Simulation summary

Meep, on r²SCAN run on tetragonal B2 Ba1 Ir1 Os1 (space group I-4m2), gap: HSE06, wavelength: 248, period: 100, width: 30, height: 200 finished: wire-grid polarizer transmittance at 248 nm = 31 %
an index that was given by hand run on orthorhombic Cd1 N2 Ti1 (space group Pna2_1), gap: HSE06, wavelength: 248, period: 100, width: 30, height: 150 (remark: with an index that was given by hand) finished: wire-grid polarizer transmittance at 248 nm = 41 %, n (film, λ = 248 nm) = 2.78, extinction coefficient k of the film at 248 nm = 1.60